According to DFT-r2SCAN, the O_i–N_i pair in Si-I (net spin moment: 1 μB for charge 0, 0 μB for charge -1) (remark: one charge is never the lowest (negative U); such barriers missed their lab check, and real ones can be far lower) has a classical electron trapping barrier from configuration-coordinate potential energy curves, defect charge 0 before capture of 0.04 eV, an Eb (Marcus), electron capture, q = 0 of 0.04 eV and a Marcus barrier for valence-band hole capture by the -1 charge state of 0.57 eV. At the DD-r²SCAN level, a Si_Y center in cubic Y2O3 (Y site with O coordination number 6 and average bond distance 2.28 Å, supercell moment 1 μB for charge 0, 0 μB for charge -1, metastable atomic arrangement for charge 0) (remark: it has rearranged away from the named sites; one charge is never the lowest (negative U); such barriers missed their lab check, and real ones can be far lower) shows a classical electron trapping barrier from configuration-coordinate potential energy curves, defect charge 0 before capture of 0.09 eV and an Eb (Marcus), electron capture, q = 0 of 0.08 eV. At the DFT-r2SCAN level, the H_i–C_Si pair in alpha-quartz SiO2 (space group P3_221) (μ_tot(q = 0) = 1 μB, μ_tot(q = -1) = 0 μB, q = 0 in a metastable atomic configuration) (remark: one charge is never the lowest (negative U); such barriers missed their lab check, and real ones can be far lower) shows a classical electron trapping barrier from configuration-coordinate potential energy curves, defect charge 0 before capture of 0.00 eV, an Eb (Marcus), electron capture, q = 0 of 0.02 eV, a classical h⁺ capture barrier (CCD curve crossing, q_initial = -1) of 1.31 eV and a Marcus barrier for valence-band hole capture by the -1 charge state of 0.16 eV. At the DFT-r2SCAN level, Ta on Ga's site in zinc-blende GaP (space group F-43m) (net spin 2 μB at charge 0 and 1 μB at charge -1) (remark: the spin is unsure; such barriers missed their lab check, and real ones can be far lower) shows a classical electron trapping barrier from configuration-coordinate potential energy curves, defect charge 0 before capture of 0.01 eV and an Eb (Marcus), electron capture, q = 0 of 0.01 eV. At the DFT-r2SCAN level, Ir on Ga's site in zinc-blende GaAs (space group F-43m) (net spin 2 μB at charge 0 and 3 μB at charge -1) (remark: the spin is unsure; the carrier changes its orbital on the way; from an extrapolated curve; such barriers missed their lab check, and real ones can be far lower) shows a classical h⁺ capture barrier (CCD curve crossing, q_initial = -1) of 0.80 eV. According to HISS, N on O's site in monoclinic ZrO2 (space group P21/c) (on the O site with 3 Zr neighbours at a mean 2.09 Å, net spin 0 μB at charge +3 and 1 μB at charge +2, in a metastable form at charge +2) (remark: one charge is never the lowest (negative U); the spin is unsure; a lower electronic state was found; the carrier changes its orbital on the way; one vibration describes it poorly; the host also self-traps holes; such barriers missed their lab check, and real ones can be far lower) has a classical h⁺ capture barrier (CCD curve crossing, q_initial = +2) of 0.02 eV. At the DFT-HSE06 level, an Ir_In center in c-In2O3 (6-fold O-coordinated In site, mean distance 2.18 Å, total magnetic moment 2 μB for q = +2 and 1 μB for q = +1) (remark: from an extrapolated curve; such barriers missed their lab check, and real ones can be far lower) shows a classical electron trapping barrier from configuration-coordinate potential energy curves, defect charge +2 before capture of 0.12 eV. At the DFT-HSE06 level, Rh on Hf's site in HfZrO4 (space group Pc) (net spin 1 μB at charge 0 and 0 μB at charge -1) (remark: such barriers missed their lab check, and real ones can be far lower) shows a classical electron trapping barrier from configuration-coordinate potential energy curves, defect charge 0 before capture of 2.15 eV and an Eb (Marcus), electron capture, q = 0 of 2.17 eV. At the DFT-HSE06 level, the H_i–Li_Ga pair in β-Ga2O3 (space group C2/m) (4-fold O-coordinated Ga site, mean distance 1.84 Å, total magnetic moment 2 μB for q = +1 and 1 μB for q = 0) (remark: the carrier changes its orbital on the way; the host also self-traps holes; such barriers missed their lab check, and real ones can be far lower) shows a classical h⁺ capture barrier (CCD curve crossing, q_initial = 0) of 0.00 eV and a Marcus barrier for valence-band hole capture by the 0 charge state of 0.00 eV. According to DFT-r2SCAN, the V_C–Si_C pair in 4H-SiC (hk configuration on the C sublattice, M = 1 μB (q = +1) and 0 μB (q = 0), metastable geometry in the +1 charge state) (remark: such barriers missed their lab check, and real ones can be far lower) has a classical electron trapping barrier from configuration-coordinate potential energy curves, defect charge +1 before capture of 0.92 eV, an Eb (Marcus), electron capture, q = +1 of 0.61 eV, a classical h⁺ capture barrier (CCD curve crossing, q_initial = 0) of 0.20 eV and a Marcus barrier for valence-band hole capture by the 0 charge state of 0.10 eV. According to HISS, a Sb_N center in 2H-AlN (μ_tot(q = +5) = 1 μB, μ_tot(q = +4) = 0 μB, q = +4 in a metastable atomic configuration) (remark: one charge is never the lowest (negative U); the spin is unsure; an unsure charge correction; one vibration describes it poorly; such barriers missed their lab check, and real ones can be far lower) has a classical h⁺ capture barrier (CCD curve crossing, q_initial = +4) of 0.01 eV and a Marcus barrier for valence-band hole capture by the +4 charge state of 0.00 eV. According to DFT-r2SCAN, a Si_Hf center in zircon-type HfSiO4 (net spin moment: 1 μB for charge +1, 0 μB for charge 0) (remark: the same atoms are lower as another defect; from an extrapolated curve; such barriers missed their lab check, and real ones can be far lower) has a classical h⁺ capture barrier (CCD curve crossing, q_initial = 0) of 0.11 eV and a Marcus barrier for valence-band hole capture by the 0 charge state of 0.12 eV. At the DFT-r2SCAN level, a vacancy of Mg in MgO (space group Fm-3m) (net spin 1 μB at charge -1 and 0 μB at charge -2) (remark: less sure for a partly filled level; from an extrapolated curve; such barriers missed their lab check, and real ones can be far lower) shows a classical h⁺ capture barrier (CCD curve crossing, q_initial = -2) of 0.01 eV and a Marcus barrier for valence-band hole capture by the -2 charge state of 0.00 eV. According to DFT-HSE06, the V_Zn–N_O pair in zincite (ZnO) (net spin moment: 2 μB for charge -1, 1 μB for charge -2) (remark: one charge is never the lowest (negative U); the carrier changes its orbital on the way; such barriers missed their lab check, and real ones can be far lower) has a classical electron trapping barrier from configuration-coordinate potential energy curves, defect charge -1 before capture of 0.01 eV, an Eb (Marcus), electron capture, q = -1 of 0.03 eV and a Marcus barrier for valence-band hole capture by the -2 charge state of 0.14 eV. At the DD-r²SCAN level, a Pt_Al center in alpha-Al2O3 (net spin moment: 2 μB for charge -1, 1 μB for charge -2) (remark: one charge is never the lowest (negative U); from an extrapolated curve; such barriers missed their lab check, and real ones can be far lower) shows a classical electron trapping barrier from configuration-coordinate potential energy curves, defect charge -1 before capture of 0.23 eV. At the DD-r²SCAN level, Be on Ga's site next to Zn on Ga's site in wurtzite GaN (space group P63mc) (net spin 1 μB at charge -1 and 0 μB at charge -2) (remark: the pair isn't bound at some charges; such barriers missed their lab check, and real ones can be far lower) shows a classical electron trapping barrier from configuration-coordinate potential energy curves, defect charge -1 before capture of 0.56 eV, an Eb (Marcus), electron capture, q = -1 of 1.04 eV and a Marcus barrier for valence-band hole capture by the -2 charge state of 0.15 eV.